compound; system; method; remark; IR intensity per cell with the field normal to the surface [km/mol]
amorphous InGaZnO₄ with 6.9 OH/nm²; band of the O-H stretch of OH bonded to Al and In (one mode per cell) at the reacting site before the step O-H* + O-AlMe2* → (O)2AlMe* + CH4 (earlier: AlMe3 monomer binds at O-H and loses Me as CH4), 1.2 nm² cell; rev-vdW-DF2; "not checked against measurements; one small patch, and a learned potential made the glass"; 17